[r2SCAN] PdZn5 (110) (space group Amm2), 7.0 Å film: E_surf = 0.8 J m⁻²
[r2SCAN] Mg4La2PtCu (010) (space group Amm2), 4.3 Å film: E_surf = 0.9 J m⁻²
[SevenNet-0 (machine-learned potential)] YPdAuIn (110) (space group F-43m), 4.8 Å film: E_surf = 0.7 J m⁻²
[r2SCAN] Fe3Si4 (010) (space group C2/m), 3.6 Å film: E_surf = 1.7 J m⁻²
[r2SCAN+SOC] CsCaSbBr6 (space group P312), (11-20) surface, 3.7 Å film (remark: doubtful: it includes the strain energy of another functional's geometry): E_surf = 0.2 J m⁻²
[r2SCAN] MgPt2Al (100) (space group I4/mmm), 4.1 Å film: E_surf = 1.4 J m⁻²
[rev-vdW-DF2] Hf2Nb2C3 (space group C2/m), (001) surface, 5.3 Å film (remark: doubtful: it includes the strain energy of another functional's geometry): E_surf = 2.6 J m⁻²
[PBEsol] Zr8Au (001) (space group I4/mmm), 8.4 Å film: E_surf = 1.6 J m⁻²